Calculated properties

Task: estimate the r2SCAN result for the 11 O atoms (those within 4 Å of the defect) at an O vacancy holding one H (charge -1; as H on metal; the missing O was bonded to 2 In and 1 Ga; nearest metals Ga at 1.8 Å, In at 2.2 Å, In at 2.5 Å, Ga at 3.2 Å and In at 3.5 Å) in underdense amorphous InGaZnO₄ of density 5.24 g/cm³ (remark: not checked against measurements; a learned potential made the glass; metals trap two of the electrons, and in HSE06 such forms are almost never as stable as charge +1; includes a lasting rearrangement of the glass; without the cell's charged background, about 0.2 eV higher per unit of positive charge).
Answer: mean O 1s ΔBE (initial state, same atoms, defective minus defect-free) -0.01 eV

Task: estimate the r2SCAN result for the 12 O atoms (those within 4 Å of the defect) at an O vacancy (charge +2; the missing O was bonded to 1 In and 2 Ga; nearest metals Ga at 2.3 Å, Ga at 2.3 Å, Ga at 2.6 Å, Ga at 2.8 Å and In at 3.1 Å) in In-Ga-O in the amorphous phase (In:Ga at. ratio 1:1) (remark: not checked against measurements; a learned potential made the glass; without the cell's charged background, about 0.2 eV higher per unit of positive charge).
Answer: mean O 1s ΔBE (initial state, same atoms, defective minus defect-free) 0.20 eV

Q: What does r2SCAN give for the 90 O atoms in a-InGaZnO (In:Ga:Zn = 1:1:2) (sample 5, generated by quenching, no defect introduced) (remark: not checked against measurements; a learned potential made the glass)?
A: The initial-state O 1s BE shift vs. the overall O mean, averaged over the 3 atoms with 1 In and 2 Ga nearest neighbors is 0.19 eV, the site-averaged initial-state O 1s core-electron binding energy (CEBE) shift in the 1 In + 1 Ga + 1 Zn coordination environment (13 sites, zero at the mean of all O) is -0.23 eV, the site-averaged initial-state O 1s core-electron binding energy (CEBE) shift in the 1 In + 1 Ga + 2 Zn coordination environment (8 sites, zero at the mean of all O) is 0.37 eV, the initial-state O 1s BE shift vs. the overall O mean, averaged over the 4 atoms with 1 In and 2 Zn nearest neighbors is -0.66 eV, the initial-state O 1s BE shift vs. the overall O mean, averaged over the 4 atoms with 1 In and 3 Zn nearest neighbors is -0.12 eV and the initial-state ΔBE(O 1s), avg. of the 5 atoms bonded to 4 Zn vs. avg. of all O is -0.19 eV.

Task: estimate the r2SCAN result for the 15 O atoms (those within 4 Å of the defect) at an O vacancy holding one H (charge +1; as H on metal; the missing O was bonded to 1 In and 2 Ga; nearest metals Ga at 2.1 Å, In at 2.3 Å, Ga at 2.7 Å, Ga at 3.3 Å and In at 3.5 Å) in amorphous In-Ga oxide (In:Ga = 3:1) (remark: not checked against measurements; a learned potential made the glass; without the cell's charged background, about 0.2 eV higher per unit of positive charge).
Answer: mean O 1s ΔBE (initial state, same atoms, defective minus defect-free) 0.10 eV

Task: estimate the r2SCAN result for the 13 O atoms (those within 4 Å of the defect) at an O vacancy holding one H (charge +1; as H on metal; the missing O was bonded to 2 In, 1 Ga and 1 Zn; nearest metals Ga at 1.8 Å, In at 2.1 Å, Zn at 2.5 Å, In at 2.5 Å and In at 3.6 Å) in a-InGaZnO (In:Ga:Zn = 2:3:1) (remark: not checked against measurements; a learned potential made the glass; without the cell's charged background, about 0.2 eV higher per unit of positive charge).
Answer: mean O 1s ΔBE (initial state, same atoms, defective minus defect-free) 0.17 eV

Q: What does r2SCAN give for the 96 O atoms in a-InGaZnO (In:Ga:Zn = 3:1:2) (sample 5, generated by quenching, no defect introduced) (remark: not checked against measurements; a learned potential made the glass)?
A: The initial-state O 1s BE shift vs. the overall O mean, averaged over the 11 atoms with 2 In and 1 Ga nearest neighbors is -0.02 eV, the site-averaged initial-state O 1s core-electron binding energy (CEBE) shift in the 2 In + 1 Ga + 1 Zn coordination environment (7 sites, zero at the mean of all O) is 0.15 eV, the initial-state O 1s BE shift vs. the overall O mean, averaged over the 7 atoms with 2 In and 1 Zn nearest neighbors is -0.16 eV, the initial-state O 1s BE shift vs. the overall O mean, averaged over the 11 atoms with 2 In and 2 Zn nearest neighbors is 0.08 eV, the initial-state ΔBE(O 1s), avg. of the 8 atoms bonded to 3 In vs. avg. of all O is -0.29 eV and the initial-state O 1s BE shift vs. the overall O mean, averaged over the 4 atoms with 3 In and 1 Ga nearest neighbors is 0.40 eV.

Q: What does r2SCAN give for the 9 non-hydroxyl O atoms (those within 4 Å of the defect) at interstitial H (charge -1; as a hydroxyl; nearest metals Zn at 2.4 Å, Zn at 2.5 Å, In at 2.7 Å, In at 2.7 Å and In at 3.5 Å) in In-Zn-O in the amorphous phase (In:Zn at. ratio 5:1) (remark: not checked against measurements; a learned potential made the glass; it may ionize in a larger cell; metals trap two of the electrons, and in HSE06 such forms are almost never as stable as charge +1; includes a lasting rearrangement of the glass; without the cell's charged background, about 0.2 eV higher per unit of positive charge)?
A: The mean O 1s ΔBE (initial state, same atoms, defective minus defect-free) is -0.14 eV.

Task: estimate the r2SCAN result for the 17 O atoms (those within 4 Å of the defect) at an O vacancy holding one H (charge -1; as H on metal; the missing O was bonded to 3 Ga; nearest metals Ga at 1.4 Å, Ga at 1.6 Å, Ga at 2.2 Å, Ga at 3.4 Å and Zn at 3.4 Å) in Ga-Zn-O in the amorphous phase (Ga:Zn at. ratio 2:1) (remark: not checked against measurements; a learned potential made the glass; metals trap two of the electrons, and in HSE06 such forms are almost never as stable as charge +1; without the cell's charged background, about 0.2 eV higher per unit of positive charge).
Answer: mean O 1s ΔBE (initial state, same atoms, defective minus defect-free) -0.25 eV

Task: estimate the r2SCAN result for the 10 O atoms (those within 4 Å of the defect) at interstitial H (charge -1; as H on metal; nearest metals Zn at 1.7 Å, In at 1.9 Å, Zn at 2.3 Å, In at 2.7 Å and In at 3.3 Å) in a-InGaZnO (In:Ga:Zn = 3:1:1) (remark: not checked against measurements; a learned potential made the glass; usually not the lowest form at this charge; includes a lasting rearrangement of the glass; without the cell's charged background, about 0.2 eV higher per unit of positive charge).
Answer: mean O 1s ΔBE (initial state, same atoms, defective minus defect-free) -0.14 eV

Task: estimate the PBEsol on r²SCAN geometries result for the model's 47 O atoms bonded to four Hf in the monoclinic HfO2(010) in a stack of monoclinic HfO2(010) between Pt(111) electrodes (remark: atoms' shifts narrowly missed their lab check; one small model of the interface; the shift's zero is unsure by a few tenths of an eV).
Answer: average initial-state O 1s core-level shift relative to the mean binding energy 3–5.5 Å from the metal in monoclinic HfO₂(010) 0.23 eV, minimum O 1s initial-state CLS relative to the average binding energy 3 to 5.5 Å from the metal in m-HfO₂(010) 0.02 eV and highest initial-state ΔEB(O 1s) relative to the mean EB between 3 and 5.5 Å from the metal in monoclinic HfO₂(010) 0.45 eV

Q: What does r2SCAN give for the 11 O atoms (those within 4 Å of the defect) at an O vacancy holding one H (charge +1; as H on metal; the missing O was bonded to 2 In, 1 Ga and 1 Zn; nearest metals Ga at 2.0 Å, Zn at 2.2 Å, In at 2.4 Å, In at 2.6 Å and In at 2.8 Å) in a-InGaZnO (In:Ga:Zn = 4:1:1) (remark: not checked against measurements; a learned potential made the glass; without the cell's charged background, about 0.2 eV higher per unit of positive charge)?
A: The mean O 1s ΔBE (initial state, same atoms, defective minus defect-free) is 0.18 eV.

Task: estimate the r2SCAN result for the 11 O atoms (those within 4 Å of the defect) at interstitial H (charge -1; as H on metal; nearest metals Ga at 1.5 Å, Ga at 2.6 Å, Ga at 2.9 Å, In at 2.9 Å and In at 3.3 Å) in In-Ga-O in the amorphous phase (In:Ga at. ratio 2:1) (remark: not checked against measurements; a learned potential made the glass; usually not the lowest form at this charge; includes a lasting rearrangement of the glass; without the cell's charged background, about 0.2 eV higher per unit of positive charge).
Answer: mean O 1s ΔBE (initial state, same atoms, defective minus defect-free) -0.25 eV

Q: What does r2SCAN give for the 14 O atoms (those within 4 Å of the defect) at an O vacancy (charge +2; the missing O was bonded to 3 In; nearest metals In at 2.5 Å, In at 2.7 Å, In at 2.8 Å, In at 2.9 Å and In at 3.6 Å) in a-In₂O₃ (remark: not checked against measurements; a learned potential made the glass; without the cell's charged background, about 0.2 eV higher per unit of positive charge)?
A: The mean O 1s ΔBE (initial state, same atoms, defective minus defect-free) is 0.17 eV.

Q: What does r2SCAN give for the 11 O atoms (those within 4 Å of the defect) at an O vacancy holding one H (charge +1; as H on metal; the missing O was bonded to 1 Ga and 2 Zn; nearest metals Ga at 1.9 Å, Zn at 2.0 Å, Zn at 2.8 Å, Zn at 3.0 Å and Zn at 3.3 Å) in a-InGaZnO (In:Ga:Zn = 2:1:1) (remark: not checked against measurements; a learned potential made the glass; without the cell's charged background, about 0.2 eV higher per unit of positive charge)?
A: The mean O 1s ΔBE (initial state, same atoms, defective minus defect-free) is 0.10 eV.

Q: What does r2SCAN give for the 12 O atoms (those within 4 Å of the defect) at an O vacancy (charge +2; the missing O was bonded to 2 In and 1 Ga; nearest metals In at 2.3 Å, In at 2.3 Å, Ga at 2.4 Å, Zn at 2.6 Å and Zn at 3.4 Å) in amorphous In-Ga-Zn oxide (In:Ga:Zn = 4:2:3) (remark: not checked against measurements; a learned potential made the glass; without the cell's charged background, about 0.2 eV higher per unit of positive charge)?
A: The mean O 1s ΔBE (initial state, same atoms, defective minus defect-free) is 0.21 eV.

Task: estimate the r2SCAN result for the 16 O atoms (those within 4 Å of the defect) at an O vacancy holding two H (charge 0; as two H on metals; the missing O was bonded to 1 In and 3 Zn; nearest metals Zn at 2.1 Å, Zn at 2.1 Å, Zn at 2.3 Å, In at 2.3 Å and Zn at 3.2 Å) in In-Zn-O in the amorphous phase (In:Zn at. ratio 1:3) (remark: not checked against measurements; a learned potential made the glass).
Answer: mean O 1s ΔBE (initial state, same atoms, defective minus defect-free) 0.01 eV

Task: estimate the r2SCAN result for the 13 non-hydroxyl O atoms (those within 4 Å of the defect) at interstitial H (charge +1; as a hydroxyl; nearest metals Ga at 2.4 Å, Zn at 2.4 Å, Ga at 2.6 Å, Ga at 3.1 Å and Ga at 3.2 Å) in Ga-Zn-O in the amorphous phase (Ga:Zn at. ratio 5:1) (remark: not checked against measurements; a learned potential made the glass; without the cell's charged background, about 0.2 eV higher per unit of positive charge).
Answer: mean O 1s ΔBE (initial state, same atoms, defective minus defect-free) 0.31 eV